Al on Hf's site in a stack of monoclinic HfO2(010) between Mo(110) electrodes, 2.9 Å from the electrode's outer plane at interface 1, at a site bonded to 1 Mo + 5 O, 9.4×10¹³ per cm² / DFT-PBEsol (remark: one site in one model; includes another atom's leaving its site) / ΔN_Bader of the electrode due to the defect (positive for electrons gained): -0.41 / Bader charge on Al: 2.52 e
sulfur–zirconium neutral-atom pair in isolation, lowest electronic state found, relative to the separate atoms / scalar-relativistic r2SCAN (remark: not checked against measurements) / potential energy of interaction with the atoms 0.2 Å apart: 11604.3 eV / potential energy of interaction with the atoms 0.25 Å apart: 7102.0 eV / potential energy of interaction with the atoms 0.3 Å apart: 4642.4 eV / potential energy of interaction with the atoms 0.35 Å apart: 3217.7 eV / potential energy of interaction with the atoms 0.4 Å apart: 2321.0 eV / potential energy of interaction with the atoms 0.45 Å apart: 1668.0 eV
reaction cyclo[C(CH3)CH2CH2CHCH]* → MeCpH* + H* on Al/Sc-terminated Al3Sc(111), MeCpH: 1-methylcyclopentadiene / r2SCAN+rVV10//rev-vdW-DF2 (remark: not checked against measurements) / ΔE_rxn (species adsorbed separately): -0.15 eV
the reaction Al(dmap)(CH3)2* → Al(dmap)(CH3)* + CH3* on Cu(111), dmap: 1-dimethylamino-2-propoxide / RPBE//rev-vdW-DF2 / transition-state energy relative to the gas-phase reactant: 1.38 eV
Mo [No. 229], unsupported (100) film with a thickness of 1.1 nm, made, 7 atomic layers, with 10.1 N atoms/nm² adsorbed in an ordered layer on the top face, 300 K, current along [011] / PBEsol on rescaled r2SCAN geometries (remark: not checked against measurements; for the clean film: functionals differ widely on its moments) / ballistic conductance normalised by that of the bare film for the same transport direction: 0.764
gas-phase elimination of an atomic oxygen anion from YOCl⁻ to leave YCl / ωB97M-V//ωB97X-D3(BJ) (remark: not checked against measurements) / E_diss at 0 K: 6.30 eV
2 ML of pseudomorphic Pt on Ru(0001) / r2SCAN+rVV10 (remark: the added element's arrangement is assumed) / d-band center of surface-layer Pt relative to the Fermi level: -2.40 eV
freestanding (101)-oriented HfO₂ thin film 8 cation layers thick, cut from the ferroelectric orthorhombic Pca2_1 phase, polar axis c, at -3% biaxial strain, with 1 × (OH⁻ added on the positive face and H⁺ added on the negative face) per 34 Å² cell / HSE06 on r2SCAN+rVV10 geometries (remark: not checked against measurements; rough, as the bare film leaves this phase) / H₂O uptake energy of the bare film, normalised to the number of charge pairs placed on its faces (negative if favourable): -2.213 eV
Ta at the Cu(111)/TiN(111) coincidence interface with N-terminated TiN, one solute atom per 0.66 nm², matched at 4:3 surface cells, rotated by 30°, TiN strained by -2.4% and -2.4% / DFT-PBEsol (remark: the same calculation in r2SCAN missed its lab check; an idealized interface, with no sites tried inside the TiN; the two sides sheared, so it depends on the coverage) / Rice-Wang change in cleavage work per impurity atom (negative when embrittling), impurity left on the TiN side of the cleaved interface: -1.18 eV
amorphous ternary oxide containing indium and gallium in a mole ratio of 1 to 1, In atom (bonded to 5 O; 2.67 Å from the defect) at interstitial H (charge -1; as a hydroxyl; nearest metals In at 2.7 Å, In at 2.7 Å, Ga at 2.9 Å, In at 3.0 Å and In at 3.0 Å) / DFT-r2SCAN (remark: such values missed their lab check, which had only other elements; a learned potential made the glass; metals trap two of the electrons, and in HSE06 such forms are almost never as stable as charge +1) / ¹¹⁵In nuclear quadrupole coupling constant (C_Q): -189 MHz / η_Q: 0.76
H_i defect in amorphous Ga-Zn oxide, cation ratio Ga:Zn = 1:5, 150-atom sample no. 5, Fermi level at the conduction band minimum, against ½H2 / DFT-HSE06 (remark: a learned potential made the glass; not checked against measurements; includes a lasting rearrangement of the glass) / energy of formation at the most favourable site as a hydroxyl group with two neighbouring trapped electrons (charge -1): 0.00 eV
first transition state in the aqueous cleavage of the In-P bond of InCl2(H2O)-PH2 (a cluster model of InP) by acid hydrolysis with H3O⁺, 3 further explicit waters, etchant at 1 mol/L, hydrolysis; at this point: H transfer / ωB97M-V/SMD//B3LYP-D4 / In-P Wiberg bond order (bond to the leaving group): 0.75 / IAO-derived charge of the indium center: 1.18 e / IAO charge on the leaving P: 0.01 e
reduced-density amorphous InGaZnO₄ (ρ = 5.24 g cm⁻³), Zn atom (bonded to 4 O; 3.58 Å from the defect) at an O vacancy holding one H (charge +1; as H on metal; the missing O was bonded to 1 In, 1 Ga and 1 Zn; nearest metals Ga at 1.5 Å, Zn at 2.4 Å, In at 3.3 Å, Zn at 3.4 Å and Zn at 3.4 Å) / LAK on r2SCAN geometries (remark: such values missed their lab check; a learned potential made the glass) / ⁶⁷Zn NMR quadrupolar coupling parameter C_Q: -19.2 MHz
gas-phase dissociation GaH2(SiMe3)⁻ → GaH(SiMe3)⁻ + H / ωB97M-V//ωB97X-D3(BJ) (remark: not checked against measurements) / E_diss at 0 K: 2.55 eV
H-terminated Si₀.₅Ge₀.₅(100)-(2×1) surface with one H per dimer atom, etch step H2O2(g) → H2O (near the surface, with no covalent bond to it) + O (on its neighbour Si and the site's own Ge), with the surface's Si-Ge (the named bond) parted (the first reaction of H2O2 near the Ge-Si dimer bond of (*Ge)2(*SiH)GeH), 1.22 nm² cell / transition-state theory on r2SCAN+rVV10 (remark: this method missed its lab check on barriers; another bond may react more easily; one random arrangement of the alloy) / log10 of the reaction rate per free site (s⁻¹) from the gas at 1 Torr and 25 °C: -5.6 / log10 of the reaction rate per free site (s⁻¹) from the gas at 1 Torr and 250 °C: -2.2 / log10 of the reaction rate per free site (s⁻¹) from the gas at 1 Torr and 600 °C: -0.1 / log10 of the surface reaction rate constant in s⁻¹ at 25 °C, from the adsorbed state: 0.4 / log10 of the surface reaction rate constant in s⁻¹ at 250 °C, from the adsorbed state: 5.3 / log10 of the surface reaction rate constant in s⁻¹ at 600 °C, from the adsorbed state: 7.9
first intermediate in the aqueous cleavage of the Sn-O bond of Sn(CH3)(OH)2-OSn(OH)2CH3 (a cluster model of a tin-oxo resist) by oxalic acid, 3 further explicit waters, etchant at 1 mol/L, a path on which the metal first binds the new group; at this point: with the bond whole and a new group other than water on the metal / B3LYP-D4/C-PCM / Sn–O_LG distance (LG: leaving group): 1.962 Å